HfSnO4 (space group C2/c), +1.5% biaxial (100) strain at constant perpendicular cell length / r2SCAN+SOC / calculated smallest direct gap 3.748 eV